DFT results

The (11-20) surface of CoAl [P-6m2] (6.8 Å film) was studied in DFT (PBEsol) (remark: doubtful), where its spin polarization ratio near the Fermi energy equals -31.64 %.

Ga substituting for Fe in a sheet of FeI2 (under +0.5% of biaxial strain in its plane, 14.3% Ga) was studied in PW91 (remark: not the ground state), where its spin polarization ratio near the Fermi energy equals -86.86 %, its cell spin magnetic moment equals 23.1 μ_B and its largest atomic spin magnetic moment equals 3.246 μ_B.

Within DFT (PBE), a (110) thin film of AlNi (about 10 Å thick, with W for the outermost Al) is found to have a spin polarization ratio near the Fermi energy of 13.92 %.

The (110) surface of CoAuCuIn [F-43m] (4.3 Å film) was studied in PW91 (remark: doubtful), where its spin polarization ratio near the Fermi energy equals -66.95 % and its largest atomic spin magnetic moment equals 1.265 μ_B.

Manganese on the titanium site (Mn_Ti) in C₄Hf₃Ti [Cmmm] (1 in 4) was studied in DFT (PBEsol), where its spin polarization ratio near the Fermi energy equals 5.16 %.

Within LAK, Zr substituting for Ti in O3-NaTiO2 [R-3m] (1 in 7) (remark: doubtful) is found to have a spin polarization ratio near the Fermi energy of -30.28 %, a cell spin magnetic moment of 5 μ_B and a largest atomic spin magnetic moment of 0.726 μ_B.

Within DFT (PBE), a (0001) film of MgO (about 11 Å thick, with Ni for the outermost Mg) (remark: doubtful) is found to have a spin polarization ratio near the Fermi energy of -73.30 %.

Within DFT (PBEsol), AlMo₄S₈ [I4̄m2] (remark: doubtful: the smearing may have much effect on the result) is found to have a spin polarization ratio near the Fermi energy of -4.81 % and a largest atomic spin magnetic moment of 0.097 μ_B.

A (001) thin film of CoIr (about 9 Å thick ({311} on the underlying cubic axes), with Pt for the outermost Ir) was studied in DFT (PBEsol), where its spin polarization ratio near the Fermi energy equals -40.22 % and its largest atomic spin magnetic moment equals 1.829 μ_B.

Co₅Fe [P6̄m2] was studied in DFT (PBEsol) (remark: doubtful), where its spin polarization ratio near the Fermi energy equals -41.06 %.

Within DFT (PBE), a (110) thin film of FeNi (about 9 Å thick ({100} on the underlying cubic axes)) (remark: doubtful) is found to have a spin polarization ratio near the Fermi energy of -69.91 %.

Fe₂Ni₃ [C2/m] was studied in DFT (LDA) (remark: doubtful), where its spin polarization ratio near the Fermi energy equals -30.84 %.

an AgCo(112̄0) slab [P6̄m2] (8.0 Å film) was studied in DFT (PBEsol) (remark: doubtful), where its spin polarization ratio near the Fermi energy equals -66.98 %.

Within DFT (PBE), a (111)-oriented surface of awaruite (FeNi₃) (6.0 Å film) (remark: doubtful) is found to have a spin polarization ratio near the Fermi energy of -60.61 %.

Within DFT (r2SCAN), a Co₃Fe(112̄0) slab [P6̄m2] (7.4 Å film) (remark: doubtful) is found to have a spin polarization ratio near the Fermi energy of -54.60 %.

Within MS2, scandium on the hafnium site (Sc_Hf) (site 3 of 3) in Co₄Hf₅Ni [P4/mmm] (20% Sc) is found to have a spin polarization ratio near the Fermi energy of 36.64 %.

Within DFT (LDA), a neutral selenium vacancy (V_Se) (2-fold site) in CsFeSe₂ [Immm] (32-atom cell) (remark: doubtful: the average over energy may be far from the value at the Fermi level itself, and can even change the other way) is found to have a spin polarization ratio near the Fermi energy of 7.24 %.

Within PBE+D3(BJ), an ultrathin sheet of Co₃CrO₈ [R3̄m] (2 layers) (remark: doubtful: differences from other cells or methods may come from unequal k-meshes, smearings or other settings) is found to have a spin polarization ratio near the Fermi energy of -26.29 %.

When MnNi3 (Pm-3m) is measured, the ordered moment is 3.2 μB (for Mn, ordered alloy). Within DFT (PBE), L12 MnNi₃ is found to have a spin polarization ratio near the Fermi energy of 0.69 % and a largest atomic spin magnetic moment of 3.241 μ_B.

Within DFT (PBEsol), the (110) surface of L10 CoNi [P4/mmm] (10.3 Å film) (remark: doubtful) is found to have a spin polarization ratio near the Fermi energy of -81.79 %.

a FeRu(001) slab [Fd3̄m] (7.3 Å film) was studied in optB88-vdW (remark: not the ground state), where its spin polarization ratio near the Fermi energy equals -0.93 % and its largest atomic spin magnetic moment equals 2.672 μ_B.

CrMnSb₂ [Pnnm] was studied in LDA (VWN) (remark: doubtful: the average over energy may be far from the value at the Fermi level itself, and can even change the other way), where its spin polarization ratio near the Fermi energy equals -14.54 %.

Within DFT (PBEsol), lithium on the nickel site (Li_Ni) in nickel monoxide [Fm3̄m] (12.5% Li) (remark: not the ground state) is found to have a spin polarization ratio near the Fermi energy of -3.22 %.

a CrNbP(001) slab [Pnma] (3.7 Å film) was studied in DFT (PBE) (remark: doubtful: differences from other cells or methods may come from unequal k-meshes, smearings or other settings), where its spin polarization ratio near the Fermi energy equals -20.00 %.

a Heusler Co₂FeGe(110) slab [Fm3̄m] (8.0 Å film) was studied in DFT (PBEsol), where its spin polarization ratio near the Fermi energy equals -20.92 % and its largest atomic spin magnetic moment equals 2.912 μ_B.

The (11-20) surface of CoCu [P-6m2] (7.4 Å film) was studied in DFT (PBEsol) (remark: doubtful), where its spin polarization ratio near the Fermi energy equals -71.60 %.

The (10-10) surface of HfFeGe [P-62m] (11.2 Å film) was studied in DFT (r2SCAN) (remark: doubtful), where its spin polarization ratio near the Fermi energy equals -33.61 %.

Within RPBE, the (311) surface of Co [Fm-3m] (13.8 Å film) is found to have a spin polarization ratio near the Fermi energy of -73.44 % and a largest atomic spin magnetic moment of 1.898 μ_B.

Zinc on the aluminum site (Zn_Al) (9-fold site) in Al₃Ir₂Mn₃ [P6̄m2] (8.33% Zn) was studied in DFT (PBE) (remark: doubtful: the average over energy may be far from the value at the Fermi level itself, and can even change the other way), where its spin polarization ratio near the Fermi energy equals -14.50 %.

an elemental iron(110) slab [Im3̄m] (13.6 Å film) was studied in DFT (LDA), where its spin polarization ratio near the Fermi energy equals 22.23 % and its largest atomic spin magnetic moment equals 2.166 μ_B.

Within WC, a (100) film of NiCu (about 8 Å thick ({111} on the underlying cubic axes), with Ag for the outermost Cu) is found to have a spin polarization ratio near the Fermi energy of -52.13 %.

Within DFT (PBEsol), an AgAl₂Co(110) slab [P4/mmm] (4.0 Å film) (remark: doubtful) is found to have a spin polarization ratio near the Fermi energy of -11.13 %.